formula & space group & system & functional & remark & result & experiment \\
\hline
formation of the TaF₅⁻ product ion from gas-phase TaF₅(PH₃)⁻ by PH₃ loss & - & - & ωB97M-V//ωB97X-D3(BJ) & not checked against measurements & ΔE of dissociation at 0 K 0.26 eV & - \\
CF₂ on amorphous HfO₂ with fluorine at 6.7 per nm² & - & coverage 0.84 per nm², intact & HSE06-D3//r2SCAN+rVV10 & not checked against measurements; one small patch, and a learned potential made the glass; the surface is metastable, as it has a lower form; at best metastable, as a reacted form is lower in r2SCAN+rVV10; a bond of the surface opens & adsorption energy E_ads (negative = exothermic) -1.44 eV & - \\
Ti3P-type SiTa₃ & - & - & r2SCAN+rVV10//rev-vdW-DF2 & - & E_f -0.49 eV atom⁻¹ & formation enthalpy -36.9 kcal/mol, or -0.4 eV/atom (298 K) \\
the aqueous cleavage of the Si-N bond of Si(NH2)3-NHCH3 (a cluster model of SiCN) by HF2⁻ & - & 3 further explicit waters, etchant at 1 mol/L, associative path & ωB97M-V/SMD//B3LYP-D4 & this method missed its lab check; ωB97M-V's Si-N barriers are far below those from measured etch rates & gas-phase electronic contribution to the activation free energy at 25 °C -9.8 kJ/mol; continuum solvation contribution to ΔG‡ at 25 °C -42.9 kJ/mol; ΔZPE‡ at 25 °C 25.1 kJ/mol; thermal contribution to the activation enthalpy (excluding zero-point energy) at 25 °C -4.2 kJ/mol; entropic contribution (−TΔS‡) to the Gibbs free energy of activation at 25 °C 61.0 kJ/mol & - \\
2H-S₂W & - & Sb_W defect & G0W0@r2SCAN + r2SCAN+rVV10 relaxation energies & not converged with the cell's size; not checked against measurements & acceptor ionization energy (0/−1) 0.37 eV & - \\
hydroxylated (-111) surface of monoclinic ZrO₂ with 4.5 bridging OH groups per nm² & - & surface Zr atom (bonded to 6 O; 1.4 Å below the adsorbate-free surface's top heavy atom) beside reacted SiMe3Cl (split into C3H9Si (on O) and Cl (on Zr)), coverage 0.75 per nm² & HSE06 ΔSCF on r2SCAN+rVV10 geometries & its lab check passed, but had no case like this; other products may be lower; less sure for a transition metal in a compound & Zr 3d5/2 relative binding energy (substrate line set to zero) 0.40 eV & - \\
bare Cu(100) substrate & - & ordered monolayer of the thiol C8H18S (R-SH → RS* + ½ H2, R = octyl), 5.26 molecules per nm², 2 per cell & rev-vdW-DF2 & not checked against measurements & work function of the bare surface 4.82 eV & - \\
a 6-atom Mo cluster on a free monolayer of MoS2, with one top S in 16 missing & - & lowest form found, unreacted with the surface & r2SCAN+rVV10 & this method missed its lab check; each separated part has a vacancy of its own; the program warned about an electronic state & energy released per atom when isolated adatoms aggregate into the cluster (positive if exothermic) 0.11 eV; energy cost of splitting off one atom as an isolated adatom 0.19 eV & - \\
Cl in place of one Co atom in the top plane of the Co/Si-terminated CoSi2(110) surface & - & Cl relaxes off the site & RPBE on rescaled rev-vdW-DF2 geometries & the same calculation in rev-vdW-DF2 missed its lab check on pure metals & ΔE_sub for μ(Cl) = E(HCl gas) − ½ E(H₂ gas) and μ(Co) = E(FM solid Co) 0.61 eV; segregation energy ΔE_seg referenced to a like site 3.8 Å beneath the surface (negative values favour this site) -3.64 eV & - \\
a Ge dangling bond (backed by two Ge and one Si) near the interface of SiO2 on relaxed Si0.25Ge0.75(001) & - & 0.5 Å into the Si0.25Ge0.75 from interface 2 & DFT (r2SCAN) & one site in one model; shallow levels aren't counted & stable charge state at the VBM of Si₀.₂₅Ge₀.₇₅ 0.00 e; stable defect charge state at EF = EC of Si₀.₂₅Ge₀.₇₅ -1 e & - \\
a-In–Ga–Zn–O with cation ratio In:Ga:Zn = 3:1:1 & - & O atom (bonded to 3 In and 1 Zn; 3.84 Å from the defect) at an O vacancy holding one H (charge +1; as H on metal; the missing O was bonded to 1 In and 3 Zn; nearest metals In at 2.0 Å, Zn at 2.1 Å, Zn at 2.2 Å, Zn at 2.7 Å and Zn at 3.2 Å) & LAK on r2SCAN geometries & such values missed their lab check; a learned potential made the glass & NQCC C_Q for ¹⁷O -3.05 MHz & - \\
NbOI₂-structured monolayer NbOBr₂ & - & at +2% biaxial strain, relaxed from a polar start & PBEsol in Quantum ESPRESSO on VASP's geometries & not checked against measurements & in-plane 2D polarization 181 pC/m & - \\
reaction of Mo(acac)2* with H* to form Mo(acac)* and Hacac* on the Mo(110) surface & - & Hacac: acetylacetone (enol), acac: acetylacetonate & RPBE//rev-vdW-DF2 & a lower path, on which other bonds change too, may exist; only an estimate, as no saddle converged & ETS − EIS, with the reactants adsorbed separately as the initial state 2.62 eV & - \\
reaction CN* → C* + N* on Al-terminated θ-CuAl2(001) & - & - & harmonic transition-state theory on rev-vdW-DF2 & this method missed its lab check on barriers; the surface itself rearranges & decadic logarithm of the forward rate coefficient in s⁻¹ at 200 °C -2.2; decadic logarithm of the forward rate coefficient in s⁻¹ at 300 °C 0.4; decadic logarithm of the forward rate coefficient in s⁻¹ at 400 °C 2.2; log10 of the reverse reaction rate per site in s⁻¹ at unit coverages and 300 °C -6.3 & - \\
polar Pca2₁ phase of Hf₀.₅Zr₀.₅O₂ with 3.12 cat.% Ca and compensating vacancies on 1.56% of O sites & - & (111) film at +2% biaxial strain, one quasi-random Zr16Hf15CaO63 cell, single domain, axis 1 the long one and 3 along the polarization as counted from fluorite & r2SCAN+rVV10 & - & electronic (clamped-ion) part of the piezoelectric coefficient e33 0.58 C/m2; e33^int -1.78 C/m2; clamped-ion elastic constant C33 414 GPa & - \\
bare Pd(111) & - & O atom (in ClMoO2; bonded to Mo) of the adsorbed product of the step MoO2Cl2 → MoO2Cl* + Cl*, coverage 0.95 per nm² & r2SCAN on r2SCAN+rVV10 geometries & the product may have lower forms & initial-state Bader charge of O (no core hole) -0.79 e; final-state Bader charge of O, including the core-hole charge -0.58 e; adsorbate's uptake of Bader electrons in response to core ionisation (overstates the charge transfer) 0.83 & - \\
amorphous SiO₂ surface with an OH density of 4.1 nm⁻² & - & reaction O-[C4H12NSi]* + HfI4 → O-HfI3* + [C4H12NSi]I at a full inhibitor layer of bis(dimethylamino)dimethylsilane (bound by SiMe2(NMe2)2 + H* → SiC4H12N* + C2H7N; 2.1 per nm²), 1.45 nm² cell & rev-vdW-DF2//r2SCAN+rVV10 & not checked against measurements; one patch of a glass that a learned potential made; the slab has a lower form & apparent barrier (transition state vs. separated reactants) 1.23 eV; energy barrier with respect to the adsorbed state 1.49 eV; reaction energy with the products still adsorbed, referenced to the separated reactants 0.82 eV; reaction energy including product desorption, relative to the separated reactants 0.12 eV & - \\
HfZrO4 & Cmmm & Sb on Hf's site & r2SCAN with HSE06 band edges & such peaks were too low in GaN; this method missed its lab check on levels & Eem (radiative h⁺ capture, initial charge -1) 1.87 eV & - \\
WC & P-6m2 & free-standing 1.19 nm diameter [10-10] nanowire, 54 atoms per repeat, as W27C27, 300 K, current along the wire & DFT (r2SCAN) & not checked against measurements; magnetic here, unlike the bulk, perhaps spuriously; the k-mesh may miscount a channel & ballistic conductance Gb 2.30 G₀; ballistic conductance per unit cross-sectional area 0.159 ×10¹⁵ S/m²; ballistic conductance per area normalized to the bulk value 0.603; (σ/τ)/(σ/τ)_bulk at equal constant τ 0.178; majority-spin fraction of the ballistic conductance 50 % & - \\
gaseous TeO2F2⁻ & - & doublet, anion of: difluorodioxotellurium & ωB97X-D3(BJ) & - & zero-point energy 0.229 eV; smallest harmonic wavenumber 110 1/cm; highest harmonic vibrational frequency 843 1/cm & - \\
formation of Rh(NH₂)₂Cl(PF₃)₂ from RhCl(PF₃)₂ and N₂H₄ by gas-phase oxidative addition & - & - & ωB97X-D3(BJ) & - & Hirshfeld atomic charge on rhodium in reactant 1 0.13 e; N–N distance of the second reactant's reacting bond 1.42 Å; Mayer bond order of the reacting N–N bond in the second reactant 1.08; Hirshfeld stockholder charge on the N atom where the second reactant reacts -0.23 e & - \\
OH-terminated amorphous InGaZnO₄ (6.9 OH nm⁻²) & - & surface O atom (bonded to H and Ga, and to Ti of the adsorbate; 0.9 Å below the adsorbate-free surface's top heavy atom) beside the adsorbed product of the step O-H* + TiCl4 → O-TiCl3* + HCl, coverage 0.86 per nm² & HSE06 ΔSCF on r2SCAN+rVV10 geometries & its lab check passed, but had no case like this; one small patch, and a learned potential made the glass; the surface is metastable, as it has a lower form; the product may have lower forms & O 1s BE (vs. E_vac of the adsorbate-free surface, one-point calibration to experiment) 537.08 eV; O 1s relative binding energy (substrate line set to zero) 2.54 eV & - \\
SnS-structured monolayer SnTe & - & at +4% biaxial strain, relaxed from a polar start & DFT-LDA & not checked against measurements & a_armchair 4.613 Å; lattice constant along the zigzag direction 4.613 Å; thickness between the outermost atomic planes 3.00 Å; armchair-axis polar displacement δ of the metal atoms 0.253 Å; in-plane 2D polarization 219 pC/m; Z_eff per metal atom over its polar displacement 5.7 e & - \\
an interstitial H2 molecule in amorphous Ga-Zn oxide (Ga:Zn = 1:5) & - & mean over sites beside voids & HSE06 (relaxed in HSE06) + transition-state theory with r2SCAN prefactors & a learned potential made the glass; not checked against measurements & log10 of the hop frequency (s⁻¹) of H₂ over its lowest migration barrier at 100 °C, q = 0 1.1; log10 of the hop frequency (s⁻¹) of H₂ over its lowest migration barrier at 250 °C, q = 0 4.3; log10 of the hop frequency (s⁻¹) of H₂ over its lowest migration barrier at 400 °C, q = 0 6.1 & - \\